First-principles data

Formula, Case, Functional, Remark, Atoms-in-molecules (AIM) charge of the reacting H atom at the transition state [e], Atoms-in-molecules (AIM) charge of the reacting Hf atom at the transition state [e], Atoms-in-molecules (AIM) charge of the reacting Cl atom at the transition state [e]
a-HfO2 with a surface OH coverage of 6.7 per nm², "reaction O-H* + HfCl4 → O-HfCl3* + HCl at a full inhibitor layer of imidazole (bound by imidazole + OH* → C3H3N2* + H2O; 3.3 per nm²), slab cell with a surface area of 1.19 nm²", r2SCAN+rVV10, an unconfirmed saddle; one patch of a glass that a learned potential made, 0.43, 2.55, -0.49